Calculated properties

crystal, symmetry, system, theory, result, experiment
Cu₂CaGeSe₄, "I4̄2m, #121", -, PET-MAD-S 1.6 (machine-learned potential), energy of formation -0.74 eV/atom, -
zirconium disulphide (ZrS₂), "P6₃mc, #186", -, HSE06, calculated band gap 1.78 eV, ZrS2 (P-3m1): band gap = 1.82 eV
Ca₂PbS₃, "P3̄m1, #164", -, r2SCAN, calculated band gap 2.54 eV, -
A15 V₃Ge, "Pm3̄n, #223", -1.5% uniaxial strain along [001], HSE12s, lowest optical phonon at the zone centre (negative if imaginary) 113.2 cm⁻¹, -